the aqueous hydrolysis of the Si-O bond of Si(NH2)2(OH)-OSiH3 (SiON cluster model) assisted by H3PO4 (associative pathway, 3 additional explicit waters, etchant concentration 1 mol/L) was studied in r²SCAN-D4/SMD//B3LYP-D4 (remark: this method missed its lab check), where its Gibbs energy of the fourth intermediate relative to the separated reactants (adduct, 25 °C) equals -57.9 kJ/mol, its Gibbs energy of the fifth transition state relative to the separated reactants (Si-O breaks, 25 °C) equals -26.4 kJ/mol, its Gibbs energy of the fifth intermediate relative to the separated reactants (adduct, 25 °C) equals -60.9 kJ/mol, its Gibbs energy of the sixth transition state relative to the separated reactants (Si-O forms, 25 °C) equals -13.9 kJ/mol, its Gibbs energy of the sixth intermediate relative to the separated reactants (adduct, 25 °C) equals -45.8 kJ/mol and its Gibbs energy of the seventh intermediate relative to the separated reactants (adduct, 25 °C) equals -36.6 kJ/mol.
Within r²SCAN+rVV10, a C atom (in C2H6N; bonded to 3 H and N; one of 2 alike) of reacted Mo(NMe2)4 (split into C6H18MoN3 (on O) and C2H6N (on Si)) on dried non-crystalline SiO2 with strained, surface-exposed Si and free OH at an areal density of 1.4 nm⁻² (surface coverage 0.69 nm⁻²) (remark: one small patch, and a learned potential made the glass; the surface is metastable, as it has a lower form; other products may be lower) is found to have a shortest bond length C-H of 1.09 Å, a longest bond length C-H of 1.10 Å, a bond length C-N of 1.45 Å and a height above the adsorbate-free surface's top heavy atom of 0.9 Å.
Within rev-vdW-DF2, a pseudomorphic V film on fcc Co(111) (remark: the same calculation in r2SCAN+rVV10 missed its lab check on wetting; the program warned about an electronic state) is found to have a binding energy per atom of the first monolayer against free atoms (positive if bound) of 5.19 eV.
Within DFT-r2SCAN, the Sc–vacancy complex (ScGa–VN) in α-gallium nitride (μ_tot(q = +3) = 0 μB, μ_tot(q = +2) = 1 μB, q = +3 in a metastable atomic configuration) (remark: the pair isn't bound at some charges; one charge would lose its carrier to a band; this method missed its lab check) is found to have a transition level above valence band (+3/+2) of -0.38 eV and a transition level below conduction band (+3/+2) of 2.74 eV.